subsurface hydrogen occupying an interstitial position in Mo(111) (the most weakly bound atom of an adsorbed layer of 15.5 H atoms/nm² (8 per cell), with the others left on the surface, most stable site 2.15 to 4.3 Å deep) was studied in BEEF-vdW on rescaled rev-vdW-DF2 geometries (remark: the same calculation in rev-vdW-DF2 missed its lab check on pure metals), where its energy relative to the H adatom equals 0.80 eV.